First-principles data

We ran MACE-MPA-0 (machine-learned potential) on La6As2SbBiP2 [C2/m] and found that its bulk modulus B is 58 GPa. When ordered GaTa0.5Nb0.5O4 [Cmmm] is calculated with LC-ωPBE, the calculated bandgap is 8.87 eV. When ordered Mg0.25Cd0.25Zn0.5Te [P-42m] is calculated with DFT (PBEsol) (remark: doubtful), the εs is 10.7. We ran MACE-MPA-0+D3(BJ) (machine-learned potential) on Se2S [C2] (remark: without LO-TO splitting) and found that its highest phonon wavenumber at q = 0 (without LO–TO splitting) is 294 cm^-1. We ran PET-OMAD-S (machine-learned potential) on ordered IrBiTe0.25Se0.75 [R3] and found that its average volume per atom is 21.5 A^3/atom. We ran DFT (PBEsol) on ScAl4N5 [I4/m] and found that its Debye temperature ΘD from the average sound velocity is 1078 K. When ordered Sr0.5Ca0.5LiP [P-3m1] is calculated with LDA (VWN), the calculated bandgap is 1.06 eV. We ran DFT (r2SCAN) on HgAsP [R3m] and found that its lowest ω_opt(Γ) (< 0 if imaginary) is 17.46 cm^-1. When SnTi2ZrS8 [P2/m] is calculated with HSE12s, the calculated lowest direct bandgap is 1.306 eV. When ordered Mg0.5Cd0.5PbN2 [I-4] is calculated with SevenNet-l3i5 (machine-learned potential), the lowest ω_opt(Γ) (< 0 if imaginary) is 83.44 cm^-1. We ran DFT (PBEsol) on MgCd5S6 [Cm] and found that its average volume per atom is 24.3 A^3/atom. When Cd2SrRbKS4 [Cm] is calculated with DFT (r2SCAN), the mean separation ⟨d⟩ between rubidium and its 14 closest neighbors is 3.766 Å and the mean separation ⟨d⟩ between potassium and its 14 closest neighbors is 3.758 Å. When ordered Ba3Mo0.5W0.5O6 [R-3] is calculated with SCAN (remark: doubtful: it includes the strain energy of another functional's geometry), the formation energy per atom is -2.87 eV/atom. We ran DFT (LDA) on ZrLaB4 [P6/mmm] and found that its lowest ω_opt(Γ) (< 0 if imaginary) is 145.8 cm^-1. When Al2Hf4CF [P-3m1] (at the lattice parameters of Hf4Al2CN) is calculated with DFT (PBEsol), the DOS near EF (about ±0.2 eV) is 0.376 states/eV per atom. We ran DFT (r2SCAN) on InSc3O [Pm-3m] and found that its formation energy per atom is -1.64 eV/atom. We ran DFT (PBEsol) on PdRu2W [P4/mmm] and found that its formation energy per atom is -0.01 eV/atom. We ran DFT (PBEsol) on InAl3P2Sb2 [Cm] (+2% biaxial strain in the (001) plane) and found that its average volume per atom is 26.1 A^3/atom. When ordered Hg0.25Zn0.75Se0.25Te0.25S0.5 [Pmm2] is calculated with hybrid DFT (HSE06), the ω_max(Γ) of the simulation cell is 304.1 cm^-1 and the formation energy referenced to the Pmm2 phases of HgZn3SeTe3 and HgZn3SeS3 is 20.75 meV/atom. When alpha-VSr2O4 ((001) biaxial strain, ε∥ = +3%, ε⊥ = 0) is calculated with DFT (PBEsol), the DOS near EF (about ±0.2 eV) is 0.425 states/eV per atom, the spin polarisation of the electronic states near the Fermi level is 84.76 %, the largest atomic spin magnetic moment is 0.651 μ_B, the E_strained − E_unstrained is 23.25 meV/atom and the average in-plane stress (σxx + σyy)/2 (tensile > 0) is 8.564 GPa. When ordered Cd0.5Hg0.25Zn0.25S0.25Te0.75 [Amm2] is calculated with DFT (LDA) (remark: without LO-TO splitting), the highest phonon wavenumber at q = 0 (without LO–TO splitting) is 246 cm^-1. We ran DFT (LDA) on NaMg4SbBi2 [P4/mmm] and found that its formation energy per atom is -0.31 eV/atom. When Ge7C [Cm] is calculated with GFN1-xTB (tight binding), the lowest ω_opt(Γ) (< 0 if imaginary) is -93.09 cm^-1. We ran MVS on BaKSb [P4/nmm] (remark: doubtful) and found that its harmonic mean of the directional hole effective masses is 1.232 mₑ.